First-principles data

With r2SCAN on HSE06 geometries, we obtain for the Mn_Ga defect in wurtzite GaN (charge +1, spin 3/2, about Cs symmetry, nucleus: Ga with 4 N at 1.93 to 2.00 Å, 3.2 Å from the atom with the most spin, mean of 2 alike) a ⁶⁹Ga quadrupolar coupling constant CQ of 15.6 MHz and an integrated spin magnetization in the atom's Voronoi volume of 0.011 electrons.
Calculations on Fe on Ga's site next to Ge on Ga's site in β-Ga2O3 (space group C2/m) (charge 0, spin 2, on the Ga site with 4 O at a mean 1.84 Å and the Ga site with 6 O at a mean 2.00 Å, about C1 symmetry, nucleus: Ga with 4 O at 1.81 to 1.86 Å, 3.36 Å from the atom with the most spin) with DD-PBE0 on HSE06 geometries yield a ⁶⁹Ga quadrupolar coupling constant CQ of 18.3 MHz and an integrated spin magnetization in the atom's Voronoi volume of 0.005 electrons.